Computed values

DFT-r2SCAN gives Bi on Al's site in ScAl7N8 (space group Cm) (an ordered alloy, on the 2a site with 4 N neighbours at a mean 1.91 Å) a Bader charge of the Bi atom (defect charge +2) of 1.90 e, a Bader charge of the Bi atom (defect charge +1) of 1.60 e, a Bader charge of the Bi atom (defect charge 0) of 1.42 e, a Bader charge of the Bi atom (defect charge -1) of 0.93 e and a Bader charge of the Bi atom (defect charge -2) of 0.43 e. r²SCAN+rVV10 predicts that bismuth replacing tellurium (BiTe) in cubic cadmium telluride (remark: this charge state isn't settled) has a Bader charge of the Bi atom (defect charge +1) of -0.16 e.